r2SCAN predicts that IrPdCuGa (space group F-43m) (+2% biaxial strain in the (001) plane, other dimensions held) has a ⟨dNN⟩ of 2.630 Å, a minimum distance from Cu to its nearest neighbors of 2.630 Å and a longest Cu–X distance (X = first-shell neighbor) of 2.630 Å.

GW (G0W0 from HSE06) gives HfSnS4 (space group P3m1) (-0.75% (0001) biaxial strain) a computed band gap Eg of 2.32 eV.